Simulation summary

Formula	Case	Method	Effective coordination number of strontium	Mean bond length of strontium atoms [angstrom]	Effective coordination number of hafnium	Mean bond length of hafnium atoms [angstrom]	Effective coordination number of zirconium	Mean bond length of zirconium atoms [angstrom]
Sr-doped polar orthorhombic Hf0.5Zr0.5O2 (Pca2₁) with Sr on 3.12% of cation sites and charge-compensating vacancies on 1.56% of O sites	clamped to the polar phase's (001) plane at +3% biaxial strain, in its own lowest orientation, one quasi-random Zr16Hf15SrO63 cell	r2SCAN+rVV10	6.3	2.464	6.4	2.134	6.4	2.150